Q: What does rev-vdW-DF2 give for CsGeBr2Cl (space group Cm)?
A: The energy of formation is -1.28 eV/atom.

Q: What does r2SCAN give for SrNiCuGe2 (space group I-4m2)?
A: The energy of formation is -0.44 eV/atom.

Q: What does r2SCAN give for Cu2ZnGa2S5 (space group C222_1)?
A: The energy of formation is -0.76 eV/atom.

Q: What does PBE give for Mn2CoGa (space group R-3m)?
A: The energy of formation is -0.09 eV/atom.

Q: What does PBE give for double perovskite barium zinc tungstate?
A: The energy of formation is -2.44 eV/atom.

Task: estimate the r2SCAN result for potassium metaantimonate (space group Pm-3m).
Answer: energy of formation -1.69 eV/atom

Q: What does r2SCAN give for TlBiF6 (space group R-3)?
A: The energy of formation is -2.09 eV/atom.

Q: What does r2SCAN+rVV10 give for CoFe2O4 (space group Imma)?
A: The energy of formation is -1.58 eV/atom.
In the lab, CoFe2O4 (cubic, Fd-3m) shows a formation enthalpy of -1088.7 kJ/mol, or -1.6119 eV/atom (298 K).

Task: estimate the r2SCAN+rVV10 result for CsTl4BrF4 (space group Cmmm).
Answer: energy of formation -1.89 eV/atom

Task: estimate the vdW-DF3-opt2 result for Sr3CdCl8 (space group R-3m).
Answer: energy of formation -2.31 eV/atom

Q: What does r2SCAN give for K2Fe2PdO5 (space group R32)?
A: The energy of formation is -1.50 eV/atom.

Task: estimate the r2SCAN+rVV10 result for WTeCl7 (space group C2/m).
Answer: energy of formation -0.90 eV/atom

Q: What does optB86b-vdW give for Bi2MoO5Br2 (space group Amm2)?
A: The energy of formation is -1.47 eV/atom.

Q: What does r2SCAN+U give for Rb2Ti3F14 (space group P321)?
A: The energy of formation is -3.54 eV/atom.

Q: What does r2SCAN give for Eu2HOBr (space group Cmme)?
A: The energy of formation is -2.11 eV/atom.

Task: estimate the PBE result for Cs3NaS (space group Pm-3m).
Answer: energy of formation -0.56 eV/atom

Q: What does r2SCAN+U give for ceria (cerium dioxide)?
A: The energy of formation is -3.77 eV/atom.
As measured, it has a formation enthalpy of -1088.7 kJ/mol, or -3.7612 eV/atom (cerianite, 298.15 K).

Task: estimate the r2SCAN result for K2HgF2 (space group P4/nmm).
Answer: energy of formation -2.29 eV/atom

Task: estimate the PBE result for V3CAs (space group Cmcm).
Answer: energy of formation -0.53 eV/atom

Task: estimate the r2SCAN result for TeSeO4 (space group Ima2).
Answer: energy of formation -0.90 eV/atom

Task: estimate the r2SCAN result for Ca2YF7 (space group P-1).
Answer: energy of formation -4.30 eV/atom

Task: estimate the PBE result for ordered Zr0.5Ti0.5O2 (space group I4_1/amd).
Answer: energy of formation -3.16 eV/atom
In experiments on ZrTiO4 (Pbcn), the formation enthalpy is -2024.1 kJ/mol, or -3.4964 eV/atom (298 K).

Q: What does HSE06 give for TiTeI2 (space group C2/m)?
A: The energy of formation is -0.81 eV/atom.

Task: estimate the PBE result for ScCrHfO5 (space group Cc).
Answer: energy of formation -2.95 eV/atom

Task: estimate the r2SCAN result for VSiF6 (space group Fm-3m).
Answer: energy of formation -3.27 eV/atom

Q: What does PBE give for MgZr3Cu4 (space group R-3m)?
A: The energy of formation is -0.13 eV/atom.

Q: What does r2SCAN give for Tb5OsIr (space group Cc)?
A: The energy of formation is -0.52 eV/atom.

Task: estimate the r2SCAN result for LiCr5S8 (space group C2/m).
Answer: energy of formation -1.03 eV/atom

Task: estimate the r2SCAN+D4 result for IrAsBr (space group P-3m1).
Answer: energy of formation -0.38 eV/atom

Q: What does r2SCAN give for LiMnTe2 (space group Pna2_1)?
A: The energy of formation is -0.61 eV/atom.

Task: estimate the r2SCAN+D4 result for TaN2H (space group Pnma).
Answer: energy of formation -0.91 eV/atom

Q: What does r2SCAN+U give for Ba4MnNbO8 (space group Cmmm)?
A: The energy of formation is -3.00 eV/atom.